Computed values

We ran hybrid DFT (HSE06) on Cs2SrZn2S4(110) (#12) (11.8 Å film) and found that its calculated band gap is 3.49 eV.
We ran SCAN+rVV10 on Ag5Cu4(010) (#42) (5.9 Å film) and found that its calculated band gap is 0.00 eV.
We ran hybrid DFT (HSE06) on Mg2Zn3S4Se(010) (#8) (3.9 Å film) and found that its calculated band gap is 4.12 eV.
When the (001) surface of KTcO3 (P21/m) (19.6 Å film) is calculated with hybrid DFT (HSE06), the calculated band gap is 2.52 eV.
When Hf3RhCu2(110) (#123) (9.2 Å film) is calculated with hybrid DFT (HSE06), the calculated band gap is 0.00 eV.
When Ti3AlP (Cmcm) is calculated with DFT-LDA, the calculated band gap is 0.00 eV.
When a film, in (110) orientation, of ZrAu2Ga (about 9 Å thick, with Cu for the outermost Au) is calculated with DFT (r2SCAN), the calculated band gap is 0.00 eV.
When an isolated sheet of LiH2N (#15) (3 layers) is calculated with HISS, the calculated band gap is 4.79 eV.
When BaY3Ru (#194) is calculated with HISS, the calculated band gap is 0.00 eV.
When the (100) surface of MgFe4Sn6 (I-42m) (9.8 Å film) is calculated with HISS, the calculated band gap is 0.00 eV.
We ran DFT (r2SCAN) on LaPd5Al2(100) (#139) (4.2 Å film) and found that its calculated band gap is 0.00 eV.
We ran BLYP on Si2C (#141) and found that its calculated band gap is 0.00 eV.
When the (11-20) surface of Al4N2PAs (P3m1) (5.3 Å film) is calculated with hybrid DFT (HSE06), the calculated band gap is 2.23 eV.
We ran hybrid DFT (HSE06) on La2BiTe (#141) and found that its calculated band gap is 0.00 eV.
We ran HISS on Pd5Au2Zn2(010) (#12) (7.9 Å film) and found that its calculated band gap is 0.00 eV.
We ran mBEEF on GeSi5(010) (#11) (5.8 Å film, hydrogen-capped) and found that its calculated band gap is 1.93 eV.
When an isolated sheet of NbMo2Se6 (#8) (1 layer) is calculated with HSE06+D3(BJ), the calculated band gap is 0.00 eV.
When MnFeCoPd(110) (#99) (3.8 Å film) is calculated with hybrid DFT (HSE06), the calculated band gap is 0.00 eV.
We ran hybrid DFT (HSE06) on CoNiCu3(11-20) (#160) (3.7 Å film) and found that its calculated band gap is 0.00 eV.
We ran DFT-LDA on a film, in (11-20) orientation, of Fe6Co (about 10 Å thick ({321} on the underlying cubic axes), with Al for the outermost Fe) and found that its calculated band gap is 0.00 eV.
When ScAl5N6(10-10) (#157) (14.3 Å film) is calculated with hybrid DFT (HSE06), the calculated band gap is 4.29 eV.
We ran PBEsol+DMFT on AgSnMnTe3(010) (#11) (8.1 Å film) and found that its calculated band gap is 0.00 eV.
When CaZnGe (P63/mmc) is calculated with hybrid DFT (HSE06), the calculated band gap is 0.00 eV.
When FeSbSe (#14) is calculated with v2-sregTM, the calculated band gap is 0.64 eV.
When Sc5SiS5 (#12) is calculated with hybrid DFT (HSE06), the calculated band gap is 0.00 eV.
We ran DFT (r2SCAN) on Tb2Ni2Sn (#127) and found that its calculated band gap is 0.00 eV.
When BaLaSi2(100) (#63) (9.1 Å film) is calculated with hybrid DFT (HSE06), the calculated band gap is 0.00 eV.
We ran DFT (PBEsol) on a film, in (110) orientation, of MgRu2Al3 (about 9 Å thick (on the ordered crystal's own axes)) and found that its calculated band gap is 0.00 eV.
We ran hybrid DFT (HSE06) on KEuPdO3(100) (#12) (12.6 Å film) and found that its calculated band gap is 1.77 eV.
We ran HSE12 on the (100) surface of RbCrI3 (C2/m) (6.8 Å film) (remark: doubtful: the cell's symmetry or starting geometry may have kept it from a lower structure) and found that its calculated band gap is 1.97 eV.
We ran hybrid DFT (HSE06) on the (11-20) surface of Y2PTe (P63/mmc) (6.1 Å film) and found that its calculated band gap is 0.00 eV.
When CsCl-type OsAl is calculated with HSEsol, the calculated band gap is 0.00 eV. In experiments on it, the band gap is 0 eV (a metal, no gap).